First-principles data

formula, symmetry, system, method, remark, result
monazite-type CaSO4, -, "vanadium substituting for S, 1 in 4", HSE12, -, calculated gap between filled and empty levels 3.052 eV; net spin moment of the cell 1 μB; largest spin moment on one atom 0.714 μB
VFe4AlSi2, R-3m, "Mo substituting for V, 1 in 4", LDA, "doubtful: the moment doesn't fit the electron count, so bands are partly filled on this k-mesh", calculated gap between filled and empty levels 0.000 eV
GaAlAsSb, P3m1, "Se substituting for Sb (next to 4 Ga), 1 in 9", HSE06, -, calculated gap between filled and empty levels 0.000 eV
pyrite-type PdN2, -, -, vdW-DF3-opt1, -, calculated gap between filled and empty levels 0.066 eV
Ge4Si3C3, #8, -, MS2, -, calculated gap between filled and empty levels 0.000 eV
Y2VO5, #15, "Ta substituting for Y (6-fold site), 1 in 8", HSE06, -, calculated gap between filled and empty levels 2.302 eV; net spin moment of the cell 6 μB; largest spin moment on one atom 1.524 μB
In4AsSb3, #121, "neutral In-on-Sb antisite (site 2 of 2), 32-atom cell", HSE06, -, calculated gap between filled and empty levels 0.000 eV
W2SeTe3, #164, "P substituting for Se, 1 in 8", r2SCAN+rVV10, "doubtful: the moment doesn't fit the electron count, so bands are partly filled on this k-mesh", calculated gap between filled and empty levels 0.000 eV
In2Ga2PSb3, #156, "neutral Ga vacancy (next to 1 P and 3 Sb), 32-atom cell", PBEsol, -, calculated gap between filled and empty levels 0.000 eV
Mn2FeC6N6, #162, "neutral Mn vacancy, 30-atom cell", DD-r2SCANH, -, calculated gap between filled and empty levels 2.707 eV; net spin moment of the cell 3 μB; largest spin moment on one atom 4.538 μB
Mn3Sn2S2, #166, "neutral Mn vacancy, 28-atom cell", PBEsol, "doubtful: the moment doesn't fit the electron count, so bands are partly filled on this k-mesh", calculated gap between filled and empty levels 0.000 eV
beta-MgMoO4, -, "Ag substituting for Mo (site 1 of 2), 1 in 4", PBEsol+SOC, -, calculated gap between filled and empty levels 0.060 eV